PBE+D3 predicts that a neutral Vac(P) center (site 1 of 6) in InGa2Al3P6 (No. 8) (36-atom cell) (remark: doubtful: the moment doesn't fit the electron count, so bands are partly filled on this k-mesh) has a total spin magnetic moment of the cell of 0.629 μ_B and a highest spin magnetic moment among all atomic sites of 0.160 μ_B. r2SCAN predicts that Tl2Al2P2SbAs (No. 6) has a volume per atom of 26.4 Å3/atom. PBEsol predicts that a neutral Vac(N) center in a sheet of BN (under +1.6% of biaxial strain in its plane, 32-atom cell) has a total spin magnetic moment of the cell of 1 μ_B and a highest spin magnetic moment among all atomic sites of 0.047 μ_B. PBE predicts that Zn2TeSe (No. 115) has an a of 4.219 Å and a cell parameter along the c axis of 5.947 Å. LDA gives a two-dimensional crystal of HfTe2 (No. 164) (4 layers) a D(E) averaged from about 0.2 eV below to about 0.2 eV above E_F of 0.297 states/eV per atom. SevenNet-0 (machine-learned potential) gives a (11-20)-oriented surface of Al2PAs (No. 160) (9.9 Å film) a surface formation energy of 0.70 J m-2. PBE gives half-Heusler LiCdAs (No. 216) (remark: doubtful) a polycrystalline longitudinal sound velocity of 4.041 km/s, an isotropic aggregate V_S of 2.290 km/s and a θ_D from elastic constants of 274.2 K. PBE predicts that a neutral P(B) center (next to 3 N and 1 P) in B2NP (No. 160) (28-atom cell, from the pure elements) has a defect formation energy of 2.31 eV. LDA predicts that HfTi2TaNb2N6 (Pmm2) has a D(E) averaged from about 0.4 eV below to about 0.4 eV above E_F of 0.415 states/eV per atom. PBEsol+SOC gives a (0001)-oriented surface of rhombohedral Bi (3.9 Å film) an E_vac − E_VBM of 4.07 eV. HSEsol gives a Ga(Si) center in YScSi2O7 (No. 5) (1 in 6) a calculated widest band gap in the vicinity of the Fermi level of 4.798 eV, a calculated electronic gap between occupied and empty levels of 1.588 eV, a total spin magnetic moment of the cell of 1 μ_B and a highest spin magnetic moment among all atomic sites of 0.681 μ_B. PBEsol predicts that a N(O) center (next to 2 Mg and 4 Zn) in Mg2ZnO3 (No. 139) (under +0.75% of biaxial strain in the (001) plane, 16.7% N) has an a of 3.019 Å, a cell parameter along the c axis of 12.78 Å, an average distance from the dopant site to its 6 nearest neighbors of 2.131 Å and a change in average atomic volume of 1.427 %. r2SCAN gives MnFe3Ni12 (No. 123) a D(E) averaged from about 0.4 eV below to about 0.4 eV above E_F of 0.528 states/eV per atom, a spin polarisation near the Fermi level of -45.33 % and a highest spin magnetic moment among all atomic sites of 3.521 μ_B. vdW-DF-C09 gives a neutral Vac(Si) center (next to 2 Hf, 4 Si and 2 Ti) in HfTi3Si8 (No. 38) (36-atom cell, from the pure elements) (remark: doubtful: it includes the strain energy of another functional's geometry) a defect formation energy of 1.59 eV. r2SCAN+D3(BJ) predicts that a sheet of rhombohedral Bi2Se3 (R-3m) (2 layers) has an E_vac − E_CBM of 5.02 eV. r2SCAN predicts that a neutral Vac(Al) center (site 4 of 4) in GaAl2N3 (No. 8) (36-atom cell, from the pure elements) has a defect formation energy of 9.51 eV.